Within r²SCAN, a peroxide defect formed by hole self-trapping (charge state +2) in low-density a-InGaZnO4 (5.53 g/cm³) (on atoms at most a few Å from an O site at the VB maximum, starting bond distances to Ga/Zn/Zn = 1.83/1.90/1.91 Å) (remark: a learned potential made the glass; not checked against measurements, and a related check on crystals missed; a single hole may be bound too weakly; one site in one model; the holes would rather be in the valence band) is found to have a (+/2+) defect level below the bottom of the conduction band of 2.07 eV and a (+/2+) defect level above the top of the valence band of -0.55 eV.
Within DD-PBE0, F-doped amorphous In-Zn-O (one F_O, In:Zn = 1:3) (at an O site with original bond lengths of 1.95, 2.00 and 2.03 Å (Zn–O) and 2.05 Å (In–O)) (remark: a learned potential made the glass; not checked against measurements; one site in one model; includes a lasting rearrangement of the glass) is found to have a (-/+) defect level below the bottom of the conduction band of -1.11 eV.